{"compound": "In₂Ag₁₀Sr", "space_group": "Fmmm", "method": "DFT (r2SCAN)", "formation energy [eV per atom]": -0.08}
{"compound": "Pd₆HfGe", "space_group": "Cmmm", "method": "hybrid DFT (HSE06)", "calculated band gap [eV]": 0.00}